Simulation summary

With HSE06 hybrid DFT, we obtain for As1 Br2 Cl1 Sr3 (P4/mmm) a ΔE_f of -2.09 eV atom⁻¹.